Compound  Space group  Case  Theory  Remark  Result  experimental value
γ-MnS  P6$_{3}$mc  under 0.5 GPa pressure  r²SCAN  not the ground state  largest spin moment on one atom 4.375 μB  MnS (wurtzite, P63mc) at ambient pressure: ordered moment = 5 μB (for Mn)
ilmenite NiTiO3  R-3  +2% uniaxial strain along [0001]  PBEsol+U  -  largest spin moment on one atom 1.755 μB  unstrained NiTiO3 (R-3): ordered moment = 2.3 μB (for Ni, neutron diffraction)
Mg$_{2}$MnBr$_{6}$  R$\bar{3}$  -  rev-vdW-DF2  -  largest spin moment on one atom 4.390 μB  -
NpCuSe2  P21/c  -  GGA-PBEsol  -  largest spin moment on one atom 3.867 μB  -
Sn$_{2}$NiF$_{6}$  P$\bar{3}$  (10$\bar{1}$1)-layered antiferromagnetic order  B3LYP  -  largest spin moment on one atom 1.770 μB  -
Sr$_{2}$RuAlO$_{6}$  Fm$\bar{3}$m  (001) in-plane biaxial strain of +2%, no out-of-plane cell relaxation  BEEF-vdW  not the ground state  largest spin moment on one atom 1.878 μB; energy relative to the unstrained cell 9.540 meV/atom; mean in-plane stress, positive in tension 6.542 GPa  -
CaNi$_{2}$O$_{4}$  P2/c  -  PBE+U  -  largest spin moment on one atom 1.180 μB  -
Pr2Zr2O5S2  I4/mmm  +1.5% biaxial strain in the (001) plane  GGA-PBEsol  -  largest spin moment on one atom 1.906 μB; energy relative to the unstrained cell 4.508 meV/atom; mean in-plane stress, positive in tension 2.967 GPa  -
VTe  Cmcm  -  HSE  -  largest spin moment on one atom 2.427 μB  -
Rb2UBr6  Fm-3m  -  r²SCAN  -  largest spin moment on one atom 2.134 μB  -
MnZnF$_{4}$  P1  -  GGA-PBEsol  not the ground state  largest spin moment on one atom 4.330 μB; energy relative to the Pnc2 order -0.017 meV/atom  -
Cu$_{4}$Ni$_{2}$SiGeO$_{10}$  Cm  -  r²SCAN  -  largest spin moment on one atom 1.696 μB  -